Simulation summary

- a regular Si-O bond near the interface of HfO2/nitrided SiO2 on Si(001), 1.4 Å into the amorphous SiO2 from interface 2, the first interface of SiO2 with HfO2, total charge 0, reaction: among the atoms of Si-O + a free H atom, a step that breaks Hf-O and Hf-O and forms Hf-O, Hf-O, Hf-O and O-H: r2SCAN+rVV10 (remark: one path at one site in one model; may include a change elsewhere in the stack; not checked against measurements) energy of the initial state relative to the neutral site alone and a free H atom -0.19 eV